Computed values

When the fluorine interstitial in bixbyite In2O3 (charge 0, spin 1/2, about C1 symmetry, nucleus: In with 6 O at 2.11 to 2.24 Å, 4.64 Å from the atom with the most spin) is calculated with r²SCAN on HSE06 geometries (remark: the isotropic part lacks core polarization), the A_iso(¹¹⁵In) is -29.8 MHz and the anisotropic ¹¹⁵In hyperfine interaction constant b (A∥ = a + 2b) is 1.67 MHz.